formula  symmetry  case  method  iridium quadrupole splitting Δ [mm/s]  EFG tensor eigenvalue V_zz for Ir [×10²¹ V/m²]  EFG asymmetry (Ir)
IrFe₃  R3̄m  193Ir Mössbauer spectrum  r²SCAN  -0.77  -4.99  0.00